| Formula | Case | Theory | Remark | Impurity segregation energy from substitutional solution in bulk copper, energetically most favourable site (negative if bound) [eV] |
|---|---|---|---|---|
| nickel at the Σ5 (310)[001] symmetric tilt grain boundary in fcc copper | one impurity atom per 0.81 nm² | PBEsol | the same calculation in r2SCAN missed its lab check | 0.00 |